Computed values

Calculations on Si on Al's site next to Zn on Al's site in alpha-Al2O3 [R-3c] (charge -1, spin 1/2, about C1 symmetry, nucleus: O with 1 Si at 1.74 Å and 3 Al at 1.89 to 2.08 Å, 1.74 Å from the atom with the most spin) with r²SCAN on HSE06 geometries (remark: this charge is never the stable one; the sign means little, as η is near 1) yield a nuclear quadrupole coupling constant of ¹⁷O of -2.99 MHz.
Calculations on a free-standing (101) film of 8 cation layers cut from polar orthorhombic (Pca21) Hf0.5Zr0.5O2 (polar axis c, Hf and Zr in alternate planes, with 3 NH3 taken up on each face per 37 Å² cell) with PBEsol on r²SCAN+rVV10 geometries (remark: not checked against measurements; includes the effect of the field from its faces' net charge; the bare film is only metastable; it may have no barrier to the lower form; only metastable) yield an integral adsorption energy per NH3, starting from the uncovered film (negative for exothermic uptake) of -1.014 eV.
Calculations on the intermediate in the aqueous cleavage of the Si-O bond of Si(CH2CH2CF3)(OH)2-OSiH3 (a cluster model of a low-k film or a silane's monolayer) by H3PO4 (3 further explicit waters, etchant at 1 mol/L, associative path; at this point: adduct) with B3LYP-D4/C-PCM yield a d(Si–O) for the bond to the leaving group of 2.055 angstrom.
Calculations on the band of the Si-O stretch of OH bonded to Si (mixed with the bend of OH bonded to Si; motion of the slab's own bonds; 6 modes per cell) at the reacting site before the step O-H* + SiMe3(NMe2) → O-SiMe3* + HNMe2 on (101)-oriented alpha-cristobalite SiO2 with 4.9 Q3 Si-OH surface sites per nm² (simulation cell of 1.6 nm²) with r²SCAN+rVV10 (remark: such values missed their lab check in r2SCAN+rVV10) yield an intensity-weighted centroid of the harmonic frequencies of 916 cm^-1 and a harmonic frequency of the deuterated isotopologue (D replacing H) of 879 cm^-1.